Calculated properties

At the r2SCAN level, Ni2Ga3 [P-3m1, trigonal] shows a temperature coefficient of resistance (TCR) at room temperature of 0.37 % per K, an electrical resistivity at 77 K of 0.95 μΩ-cm, an electrical resistivity ρ at room temperature of a 8 nm wire oriented along the most favourable of the three axes of 19 μΩ-cm, a current-weighted average electron MFP ⟨ℓ⟩ at room temperature of 21 nm, a τ_Drude (300 K) of 23 fs and an electronic thermal conductivity κe at room temperature estimated using the Wiedemann-Franz law of 110 W/m-K.

At the r2SCAN level, YScPd [Pnma, orthorhombic] shows a temperature coefficient of resistance (TCR) at room temperature of 0.35 % per K, an electrical resistivity at 77 K of 22 μΩ-cm, an electrical resistivity ρ at room temperature of a 8 nm wire oriented along the most favourable of the three axes of 90 μΩ-cm, a current-weighted average electron MFP ⟨ℓ⟩ at room temperature of 2.1 nm, a τ_Drude (300 K) of 8.8 fs and an electronic thermal conductivity κe at room temperature estimated using the Wiedemann-Franz law of 6.4 W/m-K.

At the PBEsol + SOC level, BaLa2Te3 [P-3m1, trigonal] shows a temperature coefficient of resistance (TCR) at room temperature of 0.34 % per K, an electrical resistivity at 77 K of 8.4 μΩ-cm, an electrical resistivity ρ at room temperature of a 8 nm wire oriented along the most favourable of the three axes of 59 μΩ-cm, a current-weighted average electron MFP ⟨ℓ⟩ at room temperature of 7.4 nm, a τ_Drude (300 K) of 14 fs and an electronic thermal conductivity κe at room temperature estimated using the Wiedemann-Franz law of 18 W/m-K.

At the r2SCAN level, TbSnGe [Cmcm] shows a temperature coefficient of resistance (TCR) at room temperature of 0.35 % per K, an electrical resistivity at 77 K of 3.7 μΩ-cm, an electrical resistivity ρ at room temperature of a 8 nm wire oriented along the most favourable of the three axes of 23 μΩ-cm, a current-weighted average electron MFP ⟨ℓ⟩ at room temperature of 8.3 nm, a τ_Drude (300 K) of 9.2 fs and an electronic thermal conductivity κe at room temperature estimated using the Wiedemann-Franz law of 38 W/m-K.

At the r2SCAN level, Ta2Se [P4/nmm, tetragonal] shows a temperature coefficient of resistance (TCR) at room temperature of 0.35 % per K, an electrical resistivity at 77 K of 27 μΩ-cm, an electrical resistivity ρ at room temperature of a 8 nm wire oriented along the most favourable of the three axes of 130 μΩ-cm, a current-weighted average electron MFP ⟨ℓ⟩ at room temperature of 2.4 nm, a τ_Drude (300 K) of 4.6 fs and an electronic thermal conductivity κe at room temperature estimated using the Wiedemann-Franz law of 5.2 W/m-K.

According to r2SCAN, iridium ditelluride (IrTe2) [C2/m, monoclinic] has a temperature coefficient of resistance (TCR) at room temperature of 0.35 % per K, an electrical resistivity at 77 K of 5.3 μΩ-cm, an electrical resistivity ρ at room temperature of a 8 nm wire oriented along the most favourable of the three axes of 62 μΩ-cm, a current-weighted average electron MFP ⟨ℓ⟩ at room temperature of 20 nm, a τ_Drude (300 K) of 37 fs and an electronic thermal conductivity κe at room temperature estimated using the Wiedemann-Franz law of 24 W/m-K.

At the r2SCAN level, YbZn2Sb2 [P-3m1, trigonal] shows a temperature coefficient of resistance (TCR) at room temperature of 0.34 % per K, an electrical resistivity at 77 K of 14 μΩ-cm, an electrical resistivity ρ at room temperature of a 8 nm wire oriented along the most favourable of the three axes of 120 μΩ-cm, a current-weighted average electron MFP ⟨ℓ⟩ at room temperature of 13 nm, a τ_Drude (300 K) of 27 fs and an electronic thermal conductivity κe at room temperature estimated using the Wiedemann-Franz law of 12 W/m-K.

At the r2SCAN level, bcc magnesium metal shows a temperature coefficient of resistance (TCR) at room temperature of 0.35 % per K, an electrical resistivity at 77 K of 1.3 μΩ-cm, an electrical resistivity ρ at room temperature of a 8 nm wire oriented along the most favourable of the three axes of 17 μΩ-cm, a current-weighted average electron MFP ⟨ℓ⟩ at room temperature of 16 nm, a τ_Drude (300 K) of 11 fs and an electronic thermal conductivity κe at room temperature estimated using the Wiedemann-Franz law of 110 W/m-K.

At the r2SCAN level, famatinite-type Cu3SbSe4 shows a temperature coefficient of resistance (TCR) at room temperature of 0.35 % per K, an electrical resistivity at 77 K of 14 μΩ-cm, an electrical resistivity ρ at room temperature of a 8 nm wire oriented along the most favourable of the three axes of 120 μΩ-cm, a current-weighted average electron MFP ⟨ℓ⟩ at room temperature of 8.2 nm, a τ_Drude (300 K) of 20 fs and an electronic thermal conductivity κe at room temperature estimated using the Wiedemann-Franz law of 9.8 W/m-K.

At the r2SCAN level, LaNi2GeAs [P4/nmm, tetragonal] shows a temperature coefficient of resistance (TCR) at room temperature of 0.35 % per K, an electrical resistivity at 77 K of 4.6 μΩ-cm, an electrical resistivity ρ at room temperature of a 8 nm wire oriented along the most favourable of the three axes of 37 μΩ-cm, a current-weighted average electron MFP ⟨ℓ⟩ at room temperature of 6.4 nm, a τ_Drude (300 K) of 9.9 fs and an electronic thermal conductivity κe at room temperature estimated using the Wiedemann-Franz law of 29 W/m-K.

According to r2SCAN, CaAg [Cmcm, orthorhombic] has a temperature coefficient of resistance (TCR) at room temperature of 0.35 % per K, an electrical resistivity at 77 K of 2.2 μΩ-cm, an electrical resistivity ρ at room temperature of a 8 nm wire oriented along the most favourable of the three axes of 16 μΩ-cm, a current-weighted average electron MFP ⟨ℓ⟩ at room temperature of 14 nm, a τ_Drude (300 K) of 17 fs and an electronic thermal conductivity κe at room temperature estimated using the Wiedemann-Franz law of 67 W/m-K.

According to r2SCAN, La5BiTe4 [I4/mmm, tetragonal] has a temperature coefficient of resistance (TCR) at room temperature of 0.34 % per K, an electrical resistivity at 77 K of 6.6 μΩ-cm, an electrical resistivity ρ at room temperature of a 8 nm wire oriented along the most favourable of the three axes of 47 μΩ-cm, a current-weighted average electron MFP ⟨ℓ⟩ at room temperature of 6.1 nm, a τ_Drude (300 K) of 9.0 fs and an electronic thermal conductivity κe at room temperature estimated using the Wiedemann-Franz law of 24 W/m-K.

According to r2SCAN, Sr3Mg6In5 [Immm, orthorhombic] has a temperature coefficient of resistance (TCR) at room temperature of 0.35 % per K, an electrical resistivity at 77 K of 9.8 μΩ-cm, an electrical resistivity ρ at room temperature of a 8 nm wire oriented along the most favourable of the three axes of 57 μΩ-cm, a current-weighted average electron MFP ⟨ℓ⟩ at room temperature of 5.4 nm, a τ_Drude (300 K) of 8.3 fs and an electronic thermal conductivity κe at room temperature estimated using the Wiedemann-Franz law of 15 W/m-K.

At the r2SCAN level, A15 Mo3Sn [Pm-3n, cubic] shows a temperature coefficient of resistance (TCR) at room temperature of 0.37 % per K, an electrical resistivity at 77 K of 2.3 μΩ-cm, a current-weighted average electron MFP ⟨ℓ⟩ at room temperature of 5.7 nm, a τ_Drude (300 K) of 9.5 fs, an electronic thermal conductivity κe at room temperature estimated using the Wiedemann-Franz law of 41 W/m-K and a plasma energy ħω_p of 5.4 eV.

According to PBEsol + SOC, Y4Rh7Sn6 [Im-3m, cubic] has a temperature coefficient of resistance (TCR) at room temperature of 0.35 % per K, an electrical resistivity at 77 K of 7.1 μΩ-cm, an electrical resistivity ρ at room temperature of a 8 nm wire oriented along the most favourable of the three axes of 62 μΩ-cm, a current-weighted average electron MFP ⟨ℓ⟩ at room temperature of 6.8 nm, a τ_Drude (300 K) of 16 fs and an electronic thermal conductivity κe at room temperature estimated using the Wiedemann-Franz law of 18 W/m-K.

At the r2SCAN level, ZrPtCu4 [F-43m, cubic] shows a temperature coefficient of resistance (TCR) at room temperature of 0.36 % per K, an electrical resistivity at 77 K of 3.6 μΩ-cm, an electrical resistivity ρ at room temperature of a 8 nm wire oriented along the most favourable of the three axes of 55 μΩ-cm, a current-weighted average electron MFP ⟨ℓ⟩ at room temperature of 16 nm, a τ_Drude (300 K) of 34 fs and an electronic thermal conductivity κe at room temperature estimated using the Wiedemann-Franz law of 35 W/m-K.

At the PBEsol + SOC level, MoPd2Au [P4/mmm] shows a temperature coefficient of resistance (TCR) at room temperature of 0.35 % per K, an electrical resistivity at 77 K of 1.7 μΩ-cm, an electrical resistivity ρ at room temperature of a 8 nm wire oriented along the most favourable of the three axes of 16 μΩ-cm, a current-weighted average electron MFP ⟨ℓ⟩ at room temperature of 13 nm, a τ_Drude (300 K) of 13 fs and an electronic thermal conductivity κe at room temperature estimated using the Wiedemann-Franz law of 76 W/m-K.

According to r2SCAN, Sr2Rh4ZnAs3 [P-4m2, tetragonal] has a temperature coefficient of resistance (TCR) at room temperature of 0.35 % per K, an electrical resistivity at 77 K of 10 μΩ-cm, an electrical resistivity ρ at room temperature of a 8 nm wire oriented along the most favourable of the three axes of 74 μΩ-cm, a current-weighted average electron MFP ⟨ℓ⟩ at room temperature of 3.9 nm, a τ_Drude (300 K) of 7.1 fs and an electronic thermal conductivity κe at room temperature estimated using the Wiedemann-Franz law of 14 W/m-K.

At the r2SCAN level, HfCuGe [I4/mmm, tetragonal] shows a temperature coefficient of resistance (TCR) at room temperature of 0.36 % per K, an electrical resistivity at 77 K of 1.9 μΩ-cm, an electrical resistivity ρ at room temperature of a 8 nm wire oriented along the most favourable of the three axes of 29 μΩ-cm, a current-weighted average electron MFP ⟨ℓ⟩ at room temperature of 16 nm, a τ_Drude (300 K) of 22 fs and an electronic thermal conductivity κe at room temperature estimated using the Wiedemann-Franz law of 61 W/m-K.

At the PBEsol + SOC level, Hf2S [P-3m1] shows a temperature coefficient of resistance (TCR) at room temperature of 0.36 % per K, an electrical resistivity at 77 K of 4.1 μΩ-cm, an electrical resistivity ρ at room temperature of a 8 nm wire oriented along the most favourable of the three axes of 35 μΩ-cm, a current-weighted average electron MFP ⟨ℓ⟩ at room temperature of 12 nm, a τ_Drude (300 K) of 19 fs and an electronic thermal conductivity κe at room temperature estimated using the Wiedemann-Franz law of 30 W/m-K.

According to r2SCAN, Hf6RhSb2 [P-62m, hexagonal] has a temperature coefficient of resistance (TCR) at room temperature of 0.35 % per K, an electrical resistivity at 77 K of 8.7 μΩ-cm, an electrical resistivity ρ at room temperature of a 8 nm wire oriented along the most favourable of the three axes of 22 μΩ-cm, a current-weighted average electron MFP ⟨ℓ⟩ at room temperature of 4.3 nm, a τ_Drude (300 K) of 9.0 fs and an electronic thermal conductivity κe at room temperature estimated using the Wiedemann-Franz law of 17 W/m-K.

According to r2SCAN, Pt5AgSi [P4/mmm, tetragonal] has a temperature coefficient of resistance (TCR) at room temperature of 0.35 % per K, an electrical resistivity at 77 K of 2.7 μΩ-cm, an electrical resistivity ρ at room temperature of a 8 nm wire oriented along the most favourable of the three axes of 25 μΩ-cm, a current-weighted average electron MFP ⟨ℓ⟩ at room temperature of 7.9 nm, a τ_Drude (300 K) of 10 fs and an electronic thermal conductivity κe at room temperature estimated using the Wiedemann-Franz law of 55 W/m-K.

According to r2SCAN, Nb3Ru4Cu [I4/mmm, tetragonal] has a temperature coefficient of resistance (TCR) at room temperature of 0.37 % per K, an electrical resistivity at 77 K of 4.2 μΩ-cm, an electrical resistivity ρ at room temperature of a 8 nm wire oriented along the most favourable of the three axes of 69 μΩ-cm, a current-weighted average electron MFP ⟨ℓ⟩ at room temperature of 20 nm, a τ_Drude (300 K) of 21 fs and an electronic thermal conductivity κe at room temperature estimated using the Wiedemann-Franz law of 24 W/m-K.

According to r2SCAN, Sc2MgRh4Ga [P4/mmm] has a temperature coefficient of resistance (TCR) at room temperature of 0.37 % per K, an electrical resistivity at 77 K of 1.1 μΩ-cm, an electrical resistivity ρ at room temperature of a 8 nm wire oriented along the most favourable of the three axes of 22 μΩ-cm, a current-weighted average electron MFP ⟨ℓ⟩ at room temperature of 22 nm, a τ_Drude (300 K) of 32 fs and an electronic thermal conductivity κe at room temperature estimated using the Wiedemann-Franz law of 93 W/m-K.

At the r2SCAN level, Li2Sm2Ge3 [Cmcm, orthorhombic] shows a temperature coefficient of resistance (TCR) at room temperature of 0.36 % per K, an electrical resistivity at 77 K of 12 μΩ-cm, an electrical resistivity ρ at room temperature of a 8 nm wire oriented along the most favourable of the three axes of 88 μΩ-cm, a current-weighted average electron MFP ⟨ℓ⟩ at room temperature of 8.9 nm, a τ_Drude (300 K) of 17 fs and an electronic thermal conductivity κe at room temperature estimated using the Wiedemann-Franz law of 11 W/m-K.

At the r2SCAN level, maslovite (BiPtTe) shows a temperature coefficient of resistance (TCR) at room temperature of 0.34 % per K, an electrical resistivity at 77 K of 7.4 μΩ-cm, an electrical resistivity ρ at room temperature of a 8 nm wire oriented along the most favourable of the three axes of 66 μΩ-cm, a current-weighted average electron MFP ⟨ℓ⟩ at room temperature of 6.5 nm, a τ_Drude (300 K) of 9.4 fs and an electronic thermal conductivity κe at room temperature estimated using the Wiedemann-Franz law of 21 W/m-K.

According to r2SCAN, dinickel germanide (Ni2Ge) [Pnma, orthorhombic] has a temperature coefficient of resistance (TCR) at room temperature of 0.36 % per K, an electrical resistivity at 77 K of 3.8 μΩ-cm, an electrical resistivity ρ at room temperature of a 8 nm wire oriented along the most favourable of the three axes of 34 μΩ-cm, a current-weighted average electron MFP ⟨ℓ⟩ at room temperature of 6.4 nm, a τ_Drude (300 K) of 13 fs and an electronic thermal conductivity κe at room temperature estimated using the Wiedemann-Franz law of 33 W/m-K.

According to r2SCAN, ErCo2B2 [I4/mmm] has a temperature coefficient of resistance (TCR) at room temperature of 0.43 % per K, an electrical resistivity at 77 K of 1.3 μΩ-cm, an electrical resistivity ρ at room temperature of a 8 nm wire oriented along the most favourable of the three axes of 21 μΩ-cm, a current-weighted average electron MFP ⟨ℓ⟩ at room temperature of 12 nm, a τ_Drude (300 K) of 19 fs and an electronic thermal conductivity κe at room temperature estimated using the Wiedemann-Franz law of 59 W/m-K.

According to PBEsol + SOC, Ba2IrCu [R3m, rhombohedral] has a temperature coefficient of resistance (TCR) at room temperature of 0.34 % per K, an electrical resistivity at 77 K of 6.4 μΩ-cm, an electrical resistivity ρ at room temperature of a 8 nm wire oriented along the most favourable of the three axes of 40 μΩ-cm, a current-weighted average electron MFP ⟨ℓ⟩ at room temperature of 23 nm, a τ_Drude (300 K) of 46 fs and an electronic thermal conductivity κe at room temperature estimated using the Wiedemann-Franz law of 25 W/m-K.

According to r2SCAN, NdIrIn2 [Cmcm] has a temperature coefficient of resistance (TCR) at room temperature of 0.34 % per K, an electrical resistivity at 77 K of 8.5 μΩ-cm, an electrical resistivity ρ at room temperature of a 8 nm wire oriented along the most favourable of the three axes of 49 μΩ-cm, a current-weighted average electron MFP ⟨ℓ⟩ at room temperature of 4.3 nm, a τ_Drude (300 K) of 7.6 fs and an electronic thermal conductivity κe at room temperature estimated using the Wiedemann-Franz law of 18 W/m-K.

According to r2SCAN, Sc3Ru2Zn [P4/mmm, tetragonal] has a temperature coefficient of resistance (TCR) at room temperature of 0.36 % per K, an electrical resistivity at 77 K of 1.8 μΩ-cm, an electrical resistivity ρ at room temperature of a 8 nm wire oriented along the most favourable of the three axes of 18 μΩ-cm, a current-weighted average electron MFP ⟨ℓ⟩ at room temperature of 9.4 nm, a τ_Drude (300 K) of 13 fs and an electronic thermal conductivity κe at room temperature estimated using the Wiedemann-Franz law of 64 W/m-K.

At the PBEsol + SOC level, C15 HfW2 [Fd-3m, cubic] shows a temperature coefficient of resistance (TCR) at room temperature of 0.36 % per K, an electrical resistivity at 77 K of 1.6 μΩ-cm, an electrical resistivity ρ at room temperature of a 8 nm wire oriented along the most favourable of the three axes of 29 μΩ-cm, a current-weighted average electron MFP ⟨ℓ⟩ at room temperature of 15 nm, a τ_Drude (300 K) of 21 fs and an electronic thermal conductivity κe at room temperature estimated using the Wiedemann-Franz law of 69 W/m-K.